Computed values

HSE06 predicts that a near-interface O vacancy with added NH, for a-HfO₂ on a-In₂O₃ (at a depth of 0.0 Å in amorphous HfO₂ from interface 1) (remark: one site in one model; shallow levels aren't counted; the passivant doesn't stay bonded at the defect; includes a wider rearrangement of the stack; its depth differs with its charge) has a thermodynamically stable charge state with E_F at the valence band maximum of amorphous In₂O₃ of 4 e and a stable charge state with the Fermi level at the conduction band minimum of a-In₂O₃ of 0.00 e.